Computed values

- amorphous mixed oxide of indium, gallium and zinc in the atomic proportions 1:1:2, Ga atom (bonded to 4 O at 1.80 to 1.89 Å), melt-quench model no. 5, without defects: r²SCAN with semicore states (remark: such values missed their lab check; a learned potential made the glass; the sign means little, as η is near 1) ⁷¹Ga quadrupole coupling C_Q (eQV_zz/h) -16.8 MHz
- gas-phase negative ion formation via e⁻ + MoHCl$_3$ → MoHCl$_2$ + Cl⁻: ωB97M-V//ωB97X-D3(BJ) (remark: not checked against measurements) 0 K thermochemical limit for the reaction 0.23 eV
- zinc-blende GeSi, $\mathrm{B_{i}}$ defect, ordered approximant, net defect charge +1 e, 1×10²⁶ defects/m³, e-ph scattering omitted: PBEsol (partly with r²SCAN force constants) + T-matrix and Boltzmann transport (remark: the same calculation in r2SCAN missed its lab check on dopants that give free carriers; from a small supercell, whose images affect the defect strongly; the real, disordered material conducts heat much less well) LTC at 300 K with a 20 nm boundary MFP 7.19 W/m·K, LTC at 300 K with a 100 nm boundary MFP 15.1 W/m·K, LTC at 300 K with a 1000 nm boundary MFP 34.1 W/m·K
- coincidence interface of Pnma NiSi(010) with two sheets of graphene, lattice-matched at 4:21 surface cells with a 12.6° twist, mismatch strain of 2.4% and 1% taken up by graphene: r²SCAN+rVV10 (remark: an idealized interface; a lower structure may exist) d$_{min}$(Ni-C) across the interface 3.10 Å, d$_{min}$(Si-C) across the interface 3.19 Å